orthorhombic CsNiUSe3 (space group Cmcm, orthorhombic); r2SCAN+rVV10; magnetisation 0.069 T; spin polarisation at Fermi level 100 %
rhombohedral Pd2Zn3 (space group R-3m, rhombohedral); r²SCAN; reflectance (450 nm) 50 %; reflectance (550 nm) 66 %; reflectance (633 nm) 70 %; reflectance (650 nm) 70 %
tetragonal Mg2Pt9Zn (space group P4/mmm, tetragonal); r²SCAN; mean Bader charge (Mg) 1.66 e; mean Bader charge (Pt) -0.46 e; mean Bader charge (Zn) 0.80 e
monoclinic antimony thiophosphate (space group P21/m, monoclinic); r2SCAN+rVV10; electrons per atom (filled shells, Sb 5s) 1.9; band centre from the valence band top (filled shells, Sb 5s) -8.37 eV; electrons per atom (filled shells, Sb 5p) 2.3; electrons per atom (filled shells, P 3p) 2.8; electrons per atom (filled shells, S 3p) 4.5; band centre from the valence band top (filled shells, S 3p) -2.81 eV
rhombohedral Ra2SrReO6 (space group R-3, rhombohedral); r²SCAN; electrons per atom (filled shells, Re 5d) 4.0; band centre from the valence band top (filled shells, Re 5d) -6.27 eV; electrons per atom (filled shells, O 2p) 5.1; band centre from the valence band top (filled shells, O 2p) -4.32 eV
triclinic C20H20S2 (space group P-1, triclinic); r2SCAN+rVV10; formation energy -0.05 eV/atom
LaY2Mg3RhIr2 (space group Amm2), 193Ir Mössbauer spectrum; r²SCAN; isomer shift against Ir metal (Ir) 2.28 mm/s
hexagonal ordered K2.5Na0.5P (space group P63/mmc, hexagonal); r2SCAN+rVV10 shifted to the HSE06 gap; refractive index at long wavelengths 2.55; electronic permittivity 6.51; refractive index at 589 nm 2.65; birefringence at long wavelengths 0.249; birefringence at 589 nm 1.321; onset of direct absorption at 1 per μm 0.90 eV
LiNiCr4Se8 (space group F-43m); r²SCAN; site moments (Ni) -1.30 μB; site moments (Cr) 2.83 μB
tetragonal CrRh9Pt2 (space group P4/mmm, tetragonal); r²SCAN; resistivity times mean free path along worst axis 6.56 ×10⁻¹⁶ Ω m²; spin polarisation of current 37 %
trigonal LaYZn2Ga2 (space group P3m1, trigonal); r²SCAN; electrons per atom (filled shells, Zn 3d) 9.9; band centre from the Fermi level (filled shells, Zn 3d) -7.46 eV; electrons per atom (filled shells, Ga 4s) 1.3; band centre from the Fermi level (filled shells, Ga 4s) -6.45 eV; electrons per atom (filled shells, Ga 4p) 2.8; band centre from the Fermi level (filled shells, Ga 4p) -1.99 eV
monoclinic K2TaBr2Cl4 (space group C2/m, monoclinic); r2SCAN+rVV10; hole mass (at 19° from the normal to the bc plane) 3.4 m_e; hole mass (along b) 7.1 m_e; hole mass (at 19° from c) 7.7 m_e
tetragonal NbV2Au2 (space group I4/mmm, tetragonal); r²SCAN; permittivity at 633 nm (ε1) 6.3; permittivity at 633 nm (ε2) 30
YRhGa (space group Pnma); r²SCAN; formation energy -0.95 eV/atom
tetragonal SrLaRh5As2 (space group P4/mmm, tetragonal); r²SCAN; mean Bader charge (Sr) 1.43 e; mean Bader charge (La) 1.42 e; mean Bader charge (Rh) -0.49 e; mean Bader charge (As) -0.21 e
tetragonal Ca5Al2Bi (space group I4/mcm, tetragonal); r²SCAN; quadrupole coupling size (Bi) 25.1 MHz; highest NQR line (Bi) 4.19 MHz